DFT results

monoclinic F12 Th1 Zr2 in C2/m, No. 12 / r2SCAN / first-order pressure coefficient of the electronic gap 47.1 meV/GPa / theoretical volumetric deformation potential of the energy gap -5.04 eV / incompressibility K 107 GPa
Mg14GaSb in Amm2 / r2SCAN / Ga 4s orbital occupancy per atom 1.8 / centroid of the occupied Ga 4s PDOS (E_F = 0) -5.82 eV / Ga 4p orbital occupancy per atom 3.1 / centroid of the occupied Ga 4p PDOS (E_F = 0) -2.91 eV / Sb 5s orbital occupancy per atom 1.9 / centroid of the occupied Sb 5s PDOS (E_F = 0) -9.74 eV